DFT results

At the r²SCAN shifted to the HSE06 gap level, K2Zn2O3 in P2_1/c, #14 shows a refractive index at 589 nm (at 48° from c) of 1.85, a refractive index at 589 nm (along b) of 1.88 and a refractive index at 589 nm (at 24° from a) of 1.88.
At the r2SCAN level, Ag3Ga2Al2 in C2/m, #12 shows a unscreened plasma energy of free electrons of 6.01 eV, a least unscreened plasma energy over polarisations of 5.46 eV, a lowest plasmon of 13.26 eV, a plasmonic quality −ε1/ε2 at 633 nm of 0.22, a sunlight absorbed by an opaque piece of 31 % and a daylight through a 10 nm film of 14 %.
According to r²SCAN+U, MoO2 in Fm-3m has an electron effective mass of 1.10 m_e.
According to r2SCAN, Cs3Na2HgF9 in P-3m1, #164 has a resistivity times mean free path along worst axis of 264 ×10⁻¹⁶ Ω m² and a spin polarisation of current of -100 %.
At the r²SCAN+rVV10 level, Cs4IrO4 in I4/m, #87 shows a hole mass (in the ab plane) of 15 m_e.
According to r2SCAN, La11Co4Ga9 in Cmmm, #65 has a magnetic moment of 0.00 μB/atom.
At the r²SCAN+rVV10 shifted to the HSE06 gap level, Rb4Pm3TmS8 in R-3m, #166 (remark: 4f levels left out) shows an onset of direct absorption at 1 per μm of 3.60 eV, a theoretical onset above band gap of 0.49 eV, an onset of direct absorption at 10 per μm of 3.76 eV, a direct absorption at 589 nm of 0.00 per μm and an efficiency of an ideal solar cell 0.5 μm thick by direct absorption of 0.9 %.
According to r²SCAN+U, MnTaO5 in Pnma, #62 has an electron effective mass of 2.40 m_e.
According to r2SCAN, HfPdAuIn in F-43m has a bulk modulus of 153 GPa.
At the r2SCAN level, Sn2TaNbS4 in P-6m2 shows a bulk modulus of 78 GPa.
According to r2SCAN, K2Re3S6 in C2/c has an electron density of states mass of 2.0 m_e, an effective density of conduction states at 300 K of 7.3e+19 per cm³, a distance to the next conduction band of 0.03 eV, a hole mass of 1.5 m_e, a hole density of states mass of 1.8 m_e and an effective density of valence states at 300 K of 6.1e+19 per cm³.
According to r2SCAN, TiVRhGa in F-43m, #216 has a formation energy of -0.71 eV/atom.
According to r2SCAN, ScZrAu4 in P4/mmm, #123 has an interband ε2 (0.5 eV) of 13, an interband ε2 (0.75 eV) of 12, an interband ε2 (1 eV) of 20, an interband ε2 (1.25 eV) of 18, an interband ε2 (1.5 eV) of 18 and an interband ε2 (2 eV) of 22.
At the r²SCAN+rVV10 shifted to the HSE06 gap level, Rb2Ag2BaCl6 in C2/m, #12 shows a refractive index at 589 nm (at 4° from c) of 1.68, a refractive index at 589 nm (along b) of 1.68 and a refractive index at 589 nm (nearly perpendicular to the bc plane) of 1.74.
According to HSE06, VO2 in Pbca, #61 has a theoretical least direct gap of 1.86 eV.
At the HSE06 level, Tl5SbS4Cl2 in Amm2 shows a theoretical least direct gap of 2.21 eV, a theoretical band gap with spin-orbit coupling of 1.78 eV and a theoretical least direct gap with spin-orbit coupling of 2.10 eV.
According to r²SCAN+U, Li6MnV3(PO4)6 in P1 has a nearest neighbours (P–O) of 1.50 Å, a nearest neighbours (V–O) of 1.82 Å, a nearest neighbours (Li–O) of 1.92 Å and a nearest neighbours (Mn–O) of 2.14 Å.
According to r2SCAN, Ba2MgAu2 in Ibam, #72 has a quadrupole coupling size (Mg) of 3.04 MHz and a highest NQR line (Mg) of 0.909 MHz.
According to r²SCAN+U, Ca2NpO5 in C2/c, #15 has a volume of 15.0 Å³/atom.
According to r2SCAN, LiSrP in P-6m2 has an energy above hull of 89 meV/atom, a cohesive energy of 3.32 eV/atom and a density of 3.09 g/cm³.
At the r2SCAN level, Ni8GeSi7 in P-1, #2 shows a plasma frequency of 4.81 eV, a rms Fermi velocity of 6.51 ×10⁵ m/s, a resistivity times mean free path of 14.6 ×10⁻¹⁶ Ω m², a lowest plasma frequency of 4.44 eV, a highest plasma frequency of 5.00 eV and a resistivity times mean free path along best axis of 13.2 ×10⁻¹⁶ Ω m².
At the r2SCAN level, V5CAs3 in P6_3/mcm, #193 shows a mean Bader charge (V) of 1.09 e, a mean Bader charge (C) of -1.60 e and a mean Bader charge (As) of -1.28 e.
At the r2SCAN level, ScNi6Ge6 in P6/mmm, #191 shows an interband ε2 (3 eV) of 13 and an interband ε2 (5 eV) of 13.
According to HSE06, InSiAs in Imm2 has a theoretical least direct gap of 1.24 eV and a theoretical band gap with spin-orbit coupling of 1.13 eV.
At the r²SCAN+rVV10 level, Rb3Ag2CdCl9 in P-3m1, #164 shows a wavelength (dip in reflectance) of 460 nm and a reflectance (dip in reflectance) of 1 %.
At the r2SCAN level, CuSe3Br in Pmna, #53 shows a hole mass (along b) of 1.0 m_e, a hole mass (along c) of 3.5 m_e and a hole mass (along a) of 4.6 m_e.
At the r2SCAN level, Sr3Mg4In2 in C2/m, #12 shows a plasma frequency of 3.08 eV, a rms Fermi velocity of 4.84 ×10⁵ m/s, a resistivity times mean free path of 27.4 ×10⁻¹⁶ Ω m², a lowest plasma frequency of 2.55 eV, a highest plasma frequency of 3.53 eV and a resistivity times mean free path along best axis of 22.4 ×10⁻¹⁶ Ω m².
At the HSE06 + spin-orbit coupling level, Ga2SiS in I-42d, #122 shows an electron mass in the lightest direction of 0.36 m_e, an electron mass in the heaviest direction of 0.53 m_e, an electron density of states mass of 1.1 m_e, an effective density of conduction states at 300 K of 3e+19 per cm³, a hole mass of 0.77 m_e and a hole mass in the lightest direction of 0.75 m_e.
According to r²SCAN+rVV10, C14H14N2O5 in P-1, #2 has a mean Bader charge (C) of 0.42 e, a mean Bader charge (H) of 0.21 e, a mean Bader charge (O) of -1.24 e and a mean Bader charge (N) of -1.33 e.
According to HSE06, Tl2BiGaO4 in Pmn2_1, #31 has a theoretical least direct gap of 2.38 eV, a theoretical band gap with spin-orbit coupling of 2.09 eV and a theoretical least direct gap with spin-orbit coupling of 2.32 eV.
According to r2SCAN, MgPt2Al in Fm-3m has an interband ε2 (3 eV) of 7.7 and an interband ε2 (5 eV) of 4.5.
At the r2SCAN level, Ba3Zn2Ga4 in C2/m, #12 shows a nearest neighbours (Ga–Ga) of 2.53 Å, a nearest neighbours (Zn–Ga) of 2.56 Å, a nearest neighbours (Ba–Zn) of 3.41 Å and a nearest neighbours (Ba–Ga) of 3.43 Å.